Computed values

Within r2SCAN, a neutral O-site vacancy (6-fold site) in cubic Ca₆MoO₈ (space group #225) (30-atom supercell, referenced to the pure elements) is found to have a formation energy of 7.13 eV.
Within HSE06, a trigonal CsRhSe₂(11-20) slab (space group #164) (9.7-Å-thick slab) is found to have a computed smallest direct gap of 1.131 eV.
Te substituting for S (5-fold site) in SrSnS3 (space group Cmcm) (1 in 18) was studied in CAM-B3LYP, where its computed widest gap in the density of states around E_F equals 3.323 eV and its computed HOMO-LUMO gap equals 3.323 eV.
ZnCdHg8S4Se6 (space group C222) was studied in Stillinger-Weber (force field), where its Voigt–Reuss–Hill shear modulus equals 22.01 GPa, its Young's modulus (Voigt–Reuss–Hill average) equals 58.60 GPa, its highest Gamma-point phonon wavenumber of the calculated cell equals 404.2 cm⁻¹, its E_mix (ref. CdHg₄S₂Se₃ and ZnHg₄S₂Se₃, both I-4m2) equals 1.809 meV per atom, its VRH Poisson's ratio equals 0.331 and its speed of sound (longitudinal, polycrystalline) equals 3.403 km s⁻¹.
A sheet of PdTa2Te6 (space group C2/m) (1 layer) was studied in r2SCAN+rVV10, where its work function φ equals 4.84 eV.
a tetragonal VNbO₄(100) slab (space group #113) (4.7-Å-thick slab) was studied in vdW-DF, where its largest atomic spin magnetic moment equals 1.774 μ_B.
The (100) surface of PuIr2Si2 (space group P4/nmm) (8.2 Å film) was studied in r2SCAN (remark: not the ground state), where its work function φ equals 4.23 eV.
a rhombohedral SrCoNi₂(11-20) slab (space group #166) (4.0-Å-thick slab) was studied in PBEsol+SOC, where its density of states N(E) averaged over approximately E_F ± 0.2 eV equals 1.621 states/eV per atom, its largest atomic spin magnetic moment equals 1.770 μ_B and its magnitude of the largest atomic orbital magnetic moment equals 0.160 μ_B.
Within r2SCAN, As replacing Sb in tetragonal LaSn₂Sb (space group #123) (1 out of 8) is found to have a ΔE_sub of -0.09 eV.
A neutral Ge-site vacancy (10-fold site) in orthorhombic Ti₂SiGe₃ (space group #21) (36-atom supercell, referenced to the pure elements) was studied in r2SCAN+rVV10 (remark: doubtful: it includes the strain energy of another functional's geometry), where its formation energy equals 1.62 eV.
orthorhombic TlCNS (space group #57) was studied in r2SCAN, where its ΔH_f equals -0.06 eV/atom. Measurements on it find a formation enthalpy of 6.8 kcal/mol (single crystal, 298 K).
Within r2SCAN, cubic Fe₄Ir₄Mn₄AlGa₃ (space group #215) is found to have a density of states N(E) averaged over approximately E_F ± 0.4 eV of 0.662 states/eV per atom, a near-E_F spin polarization of -48.97 %, a highest Gamma-point phonon wavenumber of the calculated cell of 330.6 cm⁻¹, a largest atomic spin magnetic moment of 3.661 μ_B, an orbital moment m_orb of the most strongly magnetic element of 0.050 μ_B and an E_mix (ref. FeIrMnGa and FeIrMnAl, both F-43m) of -1.889 meV per atom.